Simulation summary

Si5Ge3Sn2 [R3m], Mn substituting for Si (site 2 of 5), 6.67% Mn | GGA-PBEsol | average DOS within approximately ±0.4 eV of the Fermi level 0.155 states/eV per atom | spin polarization around the Fermi energy 36.63 % | total spin moment per cell 3.473 μ_B | largest single-site spin moment (m_max) 3.452 μ_B
Cu3Au-type PtNi3 | r²SCAN | average DOS within approximately ±0.4 eV of the Fermi level 1.132 states/eV per atom | spin polarization around the Fermi energy -73.02 % | largest single-site spin moment (m_max) 0.905 μ_B